DFT results

Crystal & Symmetry & Case & Functional & Remark & Result \\
\hline
Ba1 Pd1 Sn1 (100) & #14 & Ba termination above Sn & DFT-r2SCAN & - & surface relaxation Δz of the outer Ba atoms (relative to the slab center, outward positive) 0.01 Å \\
Bi2 Mg1 O4 (20-1) & #12 & Bi termination above O, from the bulk band edges & DFT-r2SCAN & - & ionisation energy 5.36 eV \\
C5H7AgO2 & #14 & - & r²SCAN+rVV10 & - & E above hull 188 meV atom⁻¹; cohesive energy per atom 4.55 eV/atom; calculated density 2.64 g/cc \\
Bi1 Ga1 O6 Te1 & #149 & nitrogen-on-oxygen substitution & DD-RSH-CAM & - & (−1/0) thermodynamic transition level above the valence band edge 1.87 eV; (−1/0) thermodynamic transition level below the conduction band edge 2.56 eV \\
Yb2(C2O4)(HPO3)2·4H2O (010) & #2 & H termination above O, O, H, H and P & DFT-r2SCAN & - & mean tensile surface stress (τ_11 + τ_22)/2 0.9 N/m \\
rhodonite (MnSiO3) & P-1 & neutral O vacancy, site 2i at 0.19 0.45 0.9, O-rich & r²SCAN+U & - & change in total magnetic moment 0.0 μ_B \\
BaxCa1−xWO4 (x = 0.25) & #88 & disordered solid solution & DFT-r2SCAN & - & average Ba–O bond length 2.68 Å; average Ca–O bond length 2.49 Å \\
Ba1 Hf1 Te3 (101) & #62 & a half layer of Te termination above Ba, from the bulk band edges & r²SCAN+rVV10 & - & conduction band minimum below the vacuum level 4.41 eV \\
Ga1 Nb1 O4 & #12 & gallium vacancy, under the most favorable growth conditions for the defect & r²SCAN with HSE06 band edges & - & formation energy E_f of the defect with charge +2 for a Fermi level at the top of the valence band 2.60 eV; formation energy E_f of the defect with charge +1 for a Fermi level at the top of the valence band 3.81 eV; formation energy E_f of the defect with charge 0 for a Fermi level at the top of the valence band 5.69 eV; formation energy E_f of the defect with charge -3 for a Fermi level at the top of the valence band 11.46 eV \\
Ga4 O7 Sr1 (110) & #15 & GaO termination above O, from the bulk band edges & DFT-HSE06 & - & ionisation energy 7.20 eV \\
KBiSe2 & R-3m & (10-14) surface, ending in Se over KBi & r²SCAN+rVV10 & - & surface energy 0.34 J m⁻² \\
ordered Cd0.2Zn0.8Se & #119 & zinc vacancy, 4e Wyckoff site, (x, y, z) = (0, 0, 0.39) & r²SCAN with HSE06 band edges & further charges may be stable & unpaired-electron count n_unp at a net charge of +2 0.00; unpaired-electron count n_unp at a net charge of -1 1; unpaired-electron count n_unp at a net charge of -2 0.00 \\